Simulation summary

* rhombohedral GeBiSbSe₄ (space group R3m): GGA-PBE calculated widest gap near the Fermi level 0.351 eV, calculated gap between filled and empty levels 0.351 eV
* triclinic InGa₃GeO₈ (space group P1), neutral oxygen self-interstitial (Oᵢ), 26-atom cell, chemical potentials of the pure elements: LAK (remark: doubtful: it includes the strain energy of another functional's geometry) defect formation energy 1.72 eV
* tetragonal AlGaN₂ (space group P-4m2), (100) slab, 11.0 Å thick: PBE0 calculated band gap 4.02 eV
* cubic MgLuYAl (space group F-43m): GGA-PBEsol lowest optical phonon at the zone centre (negative if imaginary) 130.8 cm⁻¹